Simulation summary

We ran r2SCAN on substitutional Sc on the Ti site at the Ti3SiC2(0001)/4H-SiC(0001) interface (3.05×10¹⁴ per cm²) (remark: an idealized interface; this method failed its lab check on Si and Ge) and found that its energy change on moving the impurity from the main interface site to the Ti site in the first atomic layer of Ti3SiC2 is 0.00 eV, its E_rel (replacing Ti, Ti3SiC2 atomic layer 3, ref. main interface site) is 0.50 eV and its site energy when replacing titanium in the interior of Ti3SiC2, with the main interface site taken as zero is -0.11 eV. When a film of carbon (0001) (P6_3/mmc) on rubidium bromide (100) (Fm-3m) is calculated with r2SCAN+rVV10 (remark: this method failed a lab check: work of separation), the work of separation per unit area is 0.24 J/m2. When a film of lanthanum oxyorthosilicate (10-1) (P2_1/c) on silica (100) (I-42d) is calculated with r2SCAN+rVV10, the shortest interatomic distance across the interface is 1.62 Å. We ran r2SCAN+rVV10 on R-3m CaCN2(01-12) on Fm-3m BaF2(111) and found that its work of separation per unit area is 0.70 J/m2, its shortest interatomic distance across the interface is 2.28 Å and its interface dipole potential is 0.15 eV. When crystalline Hf3ZrC4 in contact with a-Al2O3, with 7 O/nm² at the interface is calculated with r2SCAN (remark: a learned potential made the glass; this method failed its lab check), the gate electrode EWF is 4.140 eV. When a film of ZrW2 (110) (Fd-3m) on Si3Ge (112) (P-4m2) [diamond structure (110)] is calculated with r2SCAN+rVV10, the shortest interatomic distance across the interface is 2.40 Å and the interface dipole potential is -0.90 eV. When a film of molybdenum (110) (Im-3m) on LiRhO2 (0001) (R-3m) is calculated with r2SCAN+rVV10, the shortest interatomic distance across the interface is 2.65 Å and the interface dipole potential is 2.63 eV. When a film of platinum silicide (100) (Pnma) on SiC2N4 (111) (Pn-3m) is calculated with r2SCAN+rVV10 with HSE06 band edges (remark: this method failed a lab check: a barrier's change between two metals on one substrate), the electron injection barrier is 2.64 eV and the hole injection barrier is 2.92 eV.